Calculated properties

Calculations on the reaction [C8H18O3P]* + Mo(CO)6 → [C8H18O3P]Mo(CO)5* + CO at a full inhibitor layer of octylphosphonic acid (bound by OctPO3H2 → PC8H18O3* + ½ H2; 5.9 per nm²) on clean molybdenum (110) surface (1.54 nm² slab cell, gas phase at 10 Pa) with transition-state theory on r2SCAN+rVV10 (remark: not checked against measurements; from a constrained structure, not a true saddle; with estimated vibrations) yield an Arrhenius activation energy of the surface reaction starting from the adsorbed state at 250 °C of 11.64 eV, a log₁₀ of the Arrhenius prefactor for the surface reaction starting from the adsorbed state, in s⁻¹, at 250 °C of 9.0, a log10 of the surface reaction rate constant relative to the adsorbed state, k in s⁻¹, T = 250 °C of -103.1 and a base-10 logarithm of the reactive sticking coefficient, 250 °C of -117.0.
Calculations on the reaction N-H* + Ru(EtCp)2 → N-Ru(EtCp)* + EtCpH (Ru(EtCp)2 = bis(ethylcyclopentadienyl)ruthenium) at a full inhibitor layer of phenol (bound by phenol → C6H5O* + H*; 1.7 per nm²), less one molecule per cell, on amorphous Si3N4 with 4.3 NH2 and 4.3 NH per nm² (1.16 nm² cell, gas at 10 Pa) with transition-state theory on ωB97M-V//r2SCAN+rVV10 (remark: not checked against measurements; an unconfirmed saddle; its edge-sharing tetrahedra may be unusually reactive; one patch of a glass that a learned potential made; the slab has a lower form; with estimated vibrations) yield an Arrhenius activation energy of the surface reaction starting from the adsorbed state at 250 °C of 2.76 eV, a log10 of the surface reaction rate constant relative to the adsorbed state, k in s⁻¹, T = 250 °C of -13.7, a log10 of the back-reaction rate constant in s⁻¹ at 250 °C of 8.3 and a base-10 logarithm of the reactive sticking coefficient, 250 °C of -20.7.